When a free-standing ZrO₂ slab (parent phase: polar orthorhombic Pca21, orientation: (101), cation layers: 12) (polar axis [001], coverage of 3 H₂O per 37 Å² on each face, with 1 H⁺ per 37 Å² shifted from the positive face to the negative face) is calculated with r2SCAN+rVV10 (remark: not checked against measurements), the effective coordination number (ECN) in cation layer 7, counting from the positively polarised face is 6.8, the effective coordination number (ECN) in cation layer 8, counting from the positively polarised face is 6.8, the effective coordination number (ECN) in cation layer 9, counting from the positively polarised face is 6.8, the effective coordination number (ECN) in cation layer 10, counting from the positively polarised face is 6.7, the effective coordination number (ECN) in cation layer 11, counting from the positively polarised face is 6.6 and the effective coordination number (ECN) in cation layer 12, counting from the positively polarised face is 6.4.